- GaAlS3(010) surface (space group Cm), d_slab = 5.4 Å: DFT-PBEsol EA 4.22 eV
- K4HfCS6(010) surface (space group Imm2), d_slab = 11.3 Å: DFT (LDA) EA 3.08 eV
- CdSnO3 (cadmium metastannate) (space group Pnma), (001)-oriented surface, d_slab = 5.6 Å: LAK EA 5.27 eV
- W2MoS4Se2, sheet: PBEsol+U EA 3.98 eV
- ordered InSe0.75S0.25 (space group Pm), sheet, 1L: r²SCAN+rVV10 (remark: doubtful) EA 4.24 eV
- InAlSb2 (space group P3m1), (11-20) surface, 4.5 Å film: HSE06@PBE EA 3.50 eV
- In3Ga2As5 (space group Cm), (11-20) surface, 4.2 Å film: WC EA 3.53 eV
- GeSiCSn (space group R3m), (11-20) surface, 3.7 Å film: WC EA 4.02 eV
- alpha-cristobalite silica(100) surface, d_slab = 7.5 Å: DFT-PBEsol EA 2.37 eV; vs measured: SiO2 (amorphous): electron affinity = 0.9 eV (298 K)
- ordered HgS0.5Se0.5(11-20) surface (space group P3m1), d_slab = 4.3 Å: HSEsol EA 3.81 eV
- SnSiO4 (space group Cmmm), (010) surface, 13.0 Å film: DFT-PBE EA 5.91 eV
- BaZnPF(100) surface (space group P4/nmm), d_slab = 6.3 Å: RPBE EA 2.73 eV